Simulation summary

Mg3Zn2Se5 (I-4m2), under uniaxial strain of +3% in the [110] direction, other dimensions fixed; r²SCAN; calculated band-gap energy 2.39 eV
Nb3V2Cr (Cmmm), +3.6% biaxial strain in the (001) plane; HSE (remark: without LO-TO splitting); highest-frequency Γ mode without LO–TO splitting 268 1/cm
PbSnSSe (R3m); PBE0-1/3; calculated band-gap energy 1.04 eV
Ba2LaBiO6 (C2/m); HSE; lattice parameter a 10.67 Å; length of lattice vector b 6.188 Å; c-axis lattice parameter 6.240 Å; ρ 7.073 g cm⁻³; average nearest-neighbor distance 2.245 Å; lattice angle β of the conventional cell 125.1 degrees